Computed values

CH2CHCHC adsorbed on N/Ti-terminated TiN(100) was studied in rev-vdW-DF2, where its shortest bond from adsorbate C to surface N equals 1.40 Å, its shortest bond from adsorbate C to surface Ti equals 2.06 Å, its longest C-C bond length within the adsorbate equals 1.43 Å and its longest C-H bond length within the adsorbate equals 1.10 Å.